Simulation summary

| Crystal | Symmetry | Case | Theory | Calculated VBM–CBM gap [eV] |
|---|---|---|---|---|
| VPtGa | F-43m | at the lattice parameters of NbPtGa | SCAN | 0.6 |
| ZrRuNiAl | F-43m | - | DFT (PBEsol) | 0.0 |
| Sc4PdAg3 | P4/mmm | - | HSE12s | 0.0 |
| Sr2Ir2Zn3Cd | Pm | - | hybrid DFT (HSE06) | 0.0 |